Computed values

| formula | system | theory | d_min(Ba–Sb), q = +1 [angstrom] | Ba dopant offset from the lattice site at q = +1 [angstrom] |
|---|---|---|---|---|
| indium(III) antimonide-I | barium-on-indium substitution (Ba(In)) | HSE06 | 3.23 | 1.52 |